DFT results

Task: estimate the r2SCAN+rVV10 result for adsorbed Ag cluster of size n = 4 on Ru(0001) (unreacted on the surface) (remark: this method missed its lab check; the program warned about an electronic state).
Answer: energy of the heaped or upright form less the flat-lying form 0.95 eV